DFT results

- Au3Cu5 (No. 65), +2.4% biaxial strain in the (001) plane, other dimensions held: DFT (PBEsol) lowest optical phonon at the zone centre (negative if imaginary) 62.28 cm⁻¹
- NbAu2 (No. 191), at 12 GPa: hybrid DFT (HSE06) lowest optical phonon at the zone centre (negative if imaginary) 57.47 cm⁻¹
- sodium indate (No. 194), on the lattice of NaYO2: DFT (PBEsol) lowest optical phonon at the zone centre (negative if imaginary) 26.73 cm⁻¹, mean electronic relative permittivity 4.226, long-wavelength refractive index (mean over directions) 2.056
- chalcopyrite beryllium silicon nitride, at 10 GPa: DFT (r2SCAN) lowest optical phonon at the zone centre (negative if imaginary) 459.3 cm⁻¹, mean lattice thermal conductivity at 300 K 228.6 W/(m K), lattice thermal conductivity across the c axis at 300 K 215.8 W/(m K), lattice thermal conductivity along the c axis at 300 K 254.1 W/(m K), mean lattice thermal conductivity at 300 K with a single isotope of each element 241.2 W/(m K)
- Mg4ZnSe5 (R3m), at 3 GPa: DFT (PBEsol) lowest optical phonon at the zone centre (negative if imaginary) 27.22 cm⁻¹, mean electronic relative permittivity 5.234, long-wavelength refractive index (mean over directions) 2.288, birefringence (extraordinary less ordinary index) -0.038
- NiAs-type barium monoxide, -1% biaxial strain in the (11-20) plane: DFT (PBEsol) lowest optical phonon at the zone centre (negative if imaginary) 83.30 cm⁻¹
- NaLiCdTiO4 (No. 82), +3% biaxial strain in the (001) plane, other dimensions held: DFT (PBEsol) lowest optical phonon at the zone centre (negative if imaginary) 133.3 cm⁻¹, mean electronic relative permittivity 3.579, long-wavelength refractive index (mean over directions) 1.892, birefringence (extraordinary less ordinary index) 0.055
- In2N (No. 141), on the lattice of Sc2N: DFT (r2SCAN) lowest optical phonon at the zone centre (negative if imaginary) -223.4 cm⁻¹
- chalcopyrite silver gallium diselenide (No. 122), +1.6% uniaxial strain along [110]: hybrid DFT (HSE06) lowest optical phonon at the zone centre (negative if imaginary) 30.55 cm⁻¹
- ordered SnS0.5Se1.5 (No. 2): r²SCAN+rVV10 lowest optical phonon at the zone centre (negative if imaginary) 61.99 cm⁻¹
- Cu2InScSe3S (No. 1): DFT (PBEsol) lowest optical phonon at the zone centre (negative if imaginary) 50.84 cm⁻¹
- Ag3Zn (I4/mmm): hybrid DFT (HSE06) lowest optical phonon at the zone centre (negative if imaginary) 88.42 cm⁻¹
- SrMgAu2Al2 (P-3m1): DFT (r2SCAN) lowest optical phonon at the zone centre (negative if imaginary) 61.28 cm⁻¹
- base-centered orthorhombic (BCO) NiTi, -1% biaxial strain in the (001) plane: MACE-MPA-0 (machine-learned potential) lowest optical phonon at the zone centre (negative if imaginary) 136.1 cm⁻¹
- Ba2Ag3Ga (Pmm2): DFT (PBEsol) lowest optical phonon at the zone centre (negative if imaginary) 61.38 cm⁻¹
- Ba4Cd (I4/m): DFT (r2SCAN) lowest optical phonon at the zone centre (negative if imaginary) 40.45 cm⁻¹